{"compound": "OH-terminated α-cristobalite SiO2(101), 4.9 single SiOH/nm²", "system": "reaction O-H* + PO(OMe)3 → O-PO(OMe)2* + MeOH (first ligand exchange), 1.63 nm² slab cell", "method": "transition-state theory on r2SCAN+rVV10", "remark": "this method missed its lab check on barriers", "log10 of the rate of crossing the barrier in s⁻¹ (from the gas at 1 Torr, per free site, 200 °C)": -9.8, "log10 of the rate of crossing the barrier in s⁻¹ (from the gas at 1 Torr, per free site, 300 °C)": -8.3, "log10 of the rate of crossing the barrier in s⁻¹ (from the gas at 1 Torr, per free site, 400 °C)": -7.3, "log10 of the rate constant of crossing the barrier in s⁻¹ (from the adsorbed state, 100 °C)": -13.4, "log10 of the rate constant of crossing the barrier in s⁻¹ (from the adsorbed state, 200 °C)": -8.2, "log10 of the rate constant of crossing the barrier in s⁻¹ (from the adsorbed state, 300 °C)": -4.7}
{"compound": "Si(001)-(2×1) with SB steps having rebonded edges and H passivation away from the reaction site", "system": "reaction SiH3CH3(g) → SiH2CH3* + H* (dissociative adsorption) at two neighbouring rebonded atoms at a step's foot (bare Ge and bare Ge), 4.73 nm² slab cell", "method": "transition-state theory on r2SCAN+rVV10", "remark": "this method missed its lab check on barriers", "log10 of the rate of crossing the barrier in s⁻¹ (from the gas at 1 Torr, per free site, 400 °C)": 3.6, "log10 of the rate of crossing the barrier in s⁻¹ (from the gas at 1 Torr, per free site, 600 °C)": 3.3, "log10 of the rate of crossing the barrier in s⁻¹ (from the gas at 1 Torr, per free site, 800 °C)": 3.2, "log10 of the rate of crossing the barrier in s⁻¹ (from the gas at 1 Torr, per free site, 1000 °C)": 3.1, "log10 of the rate constant of crossing the barrier in s⁻¹ (from the adsorbed state, 400 °C)": 11.0, "log10 of the rate constant of crossing the barrier in s⁻¹ (from the adsorbed state, 600 °C)": 11.3}
{"compound": "Si(100)-(2×1), with one H on each dimer atom", "system": "etch step (*Si)Si(OH)3 + H2O(g) → *SiH + Si(OH)4(g) (H2O breaking the last Si-Si back bond; once the site has reacted with 2 H2O), 1.18 nm² cell", "method": "transition-state theory on RPBE//r2SCAN+rVV10", "remark": "r2SCAN+rVV10 missed its lab check on barriers; a higher saddle may lie on the way", "log10 of the rate of crossing the barrier in s⁻¹ (from the gas at 1 Torr, per free site, 25 °C)": -21.0, "log10 of the rate of crossing the barrier in s⁻¹ (from the gas at 1 Torr, per free site, 250 °C)": -11.2, "log10 of the rate of crossing the barrier in s⁻¹ (from the gas at 1 Torr, per free site, 600 °C)": -5.9}
{"compound": "otherwise H-covered 4H-SiC(000-1) with bilayer steps", "system": "reaction SiCl4(g) → SiCl3* + Cl* (dissociative adsorption) at two neighbouring atoms of a step's edge (bare Si and bare Si), 2.62 nm² cell", "method": "transition-state theory on rev-vdW-DF2//r2SCAN+rVV10", "remark": "r2SCAN+rVV10 missed its lab check on barriers; a spin crossing wasn't calculated; a structure isn't fully relaxed; its electronic state is in doubt", "log10 of the rate of crossing the barrier in s⁻¹ (from the gas at 1 Torr, per free site, 1100 °C)": 2.9, "log10 of the rate of crossing the barrier in s⁻¹ (from the gas at 1 Torr, per free site, 1350 °C)": 2.9, "log10 of the rate of crossing the barrier in s⁻¹ (from the gas at 1 Torr, per free site, 1600 °C)": 2.9}
{"compound": "H-terminated GaP(001)-(2×2)", "system": "reaction InCH3(g) + H* → InH(CH3)* (insertion in a surface bond) at a surface P atom, one H atom per surface dimer, 1.18 nm² supercell", "method": "transition-state theory on ωB97M-V//r2SCAN+rVV10", "remark": "not checked against measurements", "log10 of the rate of crossing the barrier in s⁻¹ (from the gas at 1 Torr, per free site, 400 °C)": 0.0, "log10 of the rate of crossing the barrier in s⁻¹ (from the gas at 1 Torr, per free site, 550 °C)": 0.5, "log10 of the rate of crossing the barrier in s⁻¹ (from the gas at 1 Torr, per free site, 700 °C)": 0.9, "log10 of the rate constant of crossing the barrier in s⁻¹ (from the adsorbed state, 400 °C)": 6.5, "log10 of the rate constant of crossing the barrier in s⁻¹ (from the adsorbed state, 550 °C)": 7.7, "log10 of the rate constant of crossing the barrier in s⁻¹ (from the adsorbed state, 700 °C)": 8.5}
{"compound": "hydroxylated anatase TiO2(001) surface with a terminal OH density of 4.7 nm⁻²", "system": "reaction (O)2TiCl2* + H2O → (O)2TiCl(OH)* + HCl (co-reactant's ligand exchange; following O-H* + TiCl4 → O-TiCl3* + HCl and then O-H* + O-TiCl3* → (O)2TiCl2* + HCl; the grafted Ti is bonded to two O of the surface), 1.28 nm² slab cell", "method": "transition-state theory on r2SCAN+rVV10", "remark": "this method missed its lab check on barriers; the products lie above the transition state", "log10 of the rate of crossing the barrier in s⁻¹ (from the gas at 1 Torr, per free site, 100 °C)": 3.4, "log10 of the rate of crossing the barrier in s⁻¹ (from the gas at 1 Torr, per free site, 200 °C)": 2.9, "log10 of the rate of crossing the barrier in s⁻¹ (from the gas at 1 Torr, per free site, 300 °C)": 2.6, "log10 of the rate of crossing the barrier in s⁻¹ (from the gas at 1 Torr, per free site, 400 °C)": 2.4, "log10 of the rate constant of crossing the barrier in s⁻¹ (from the adsorbed state, 100 °C)": 5.3, "log10 of the rate constant of crossing the barrier in s⁻¹ (from the adsorbed state, 200 °C)": 6.9}
{"compound": "Ge(100)-(2×1):H, one H per surface dimer atom", "system": "reaction Ge-H* + WF6 → Ge-WF5* + HF (ligand exchange on a hydrogen-ended surface), 1.28 nm² slab cell", "method": "transition-state theory on HSE06-D3(BJ)//r2SCAN+rVV10", "remark": "not checked against measurements", "log10 of the rate of crossing the barrier in s⁻¹ (from the gas at 1 Torr, per free site, 100 °C)": -15.3, "log10 of the rate of crossing the barrier in s⁻¹ (from the gas at 1 Torr, per free site, 200 °C)": -11.7, "log10 of the rate of crossing the barrier in s⁻¹ (from the gas at 1 Torr, per free site, 300 °C)": -9.4, "log10 of the rate of crossing the barrier in s⁻¹ (from the gas at 1 Torr, per free site, 400 °C)": -7.7, "log10 of the rate constant of crossing the barrier in s⁻¹ (from the adsorbed state, 100 °C)": -9.6, "log10 of the rate constant of crossing the barrier in s⁻¹ (from the adsorbed state, 200 °C)": -5.1}
{"compound": "fluorinated wurtzite ZnO (10-10) surface with an F coverage of 11.9 nm⁻²", "system": "ligand transfer F* + HI → I* + HF, which hands I to a top Zn atom (originally bonded to 4 F and 1 O), lateral cell area of 1.34 nm²", "method": "transition-state theory on ωB97M-V//r2SCAN+rVV10", "remark": "r2SCAN+rVV10 missed its lab check on barriers; the surface is metastable, as it has a lower form", "log10 of the rate of crossing the barrier in s⁻¹ (from the gas at 1 Torr, per free site, 150 °C)": 3.6, "log10 of the rate of crossing the barrier in s⁻¹ (from the gas at 1 Torr, per free site, 250 °C)": 3.3, "log10 of the rate of crossing the barrier in s⁻¹ (from the gas at 1 Torr, per free site, 350 °C)": 3.1, "log10 of the rate constant of crossing the barrier in s⁻¹ (from the adsorbed state, 150 °C)": 10.2, "log10 of the rate constant of crossing the barrier in s⁻¹ (from the adsorbed state, 250 °C)": 10.6, "log10 of the rate constant of crossing the barrier in s⁻¹ (from the adsorbed state, 350 °C)": 10.8}